Calculated properties

When the complex formed by F in an interstitial position and a Nb dopant on a Hf site (F_i–Nb_Hf) in monoclinic HfO2 (charge +1, spin 1/2, about C1 symmetry, nucleus: Hf with 7 O at 2.05 to 2.26 Å, 3.01 Å from the atom with the most spin) is calculated with HSE06, the net spin on the atom (in its Voronoi cell) is -0.006 electrons and the net d spin on the atom (in its PAW sphere) is -0.005 electrons.